Computed values

crystal	space group	method	result
CaAgVO4	P21/m	DFT-r2SCAN	field gradient Vzz (V) -4.05 ×10²¹ V/m²; field gradient's asymmetry (V) 0.27; quadrupole coupling size (V) 5.09 MHz; highest NQR line (V) 1.08 MHz
perovskite-type NdRh3B	-	DFT-r2SCAN	field gradient Vzz (Nd) 0.00 ×10²¹ V/m²; field gradient Vzz (Rh) -4.29 ×10²¹ V/m²; field gradient's asymmetry (Rh) 0.00; field gradient Vzz (B) 0.00 ×10²¹ V/m²
BiSc(BO3)2	R-3, no. 148	DFT-r2SCAN	field gradient Vzz (O) -5.84 ×10²¹ V/m²; field gradient's asymmetry (O) 0.69; quadrupole coupling size (O) 3.62 MHz; highest NQR line (O) 1.01 MHz
Ca3Au2Zn2P4	P-3m1, no. 164	DFT-r2SCAN	field gradient Vzz (Zn) -0.96 ×10²¹ V/m²; field gradient's asymmetry (Zn) 0.00; quadrupole coupling size (Zn) 2.82 MHz; highest NQR line (Zn) 0.847 MHz
SrC2	Immm, no. 71	DFT-r2SCAN	field gradient Vzz (Sr) -2.99 ×10²¹ V/m²; field gradient's asymmetry (Sr) 0.98; quadrupole coupling size (Sr) 22.0 MHz; highest NQR line (Sr) 3.37 MHz; field gradient Vzz (C) -6.78 ×10²¹ V/m²; field gradient's asymmetry (C) 0.00
Zr3Rh	I-42m, no. 121	DFT-r2SCAN	field gradient Vzz (Rh) 10.1 ×10²¹ V/m²; field gradient's asymmetry (Rh) 0.75
Ca2Rh2As	C2/c	DFT-r2SCAN	field gradient Vzz (Ca) 3.72 ×10²¹ V/m²; field gradient's asymmetry (Ca) 0.85; quadrupole coupling size (Ca) 3.67 MHz; highest NQR line (Ca) 0.725 MHz; field gradient Vzz (Rh) -12.1 ×10²¹ V/m²; field gradient's asymmetry (Rh) 0.51
TlInHfF6	P4_2nm, no. 102	DFT-r2SCAN	field gradient Vzz (Tl) 11.5 ×10²¹ V/m²; field gradient's asymmetry (Tl) 0.77; field gradient Vzz (In) 4.79 ×10²¹ V/m²; field gradient's asymmetry (In) 0.42; quadrupole coupling size (In) 89.4 MHz; highest NQR line (In) 14.7 MHz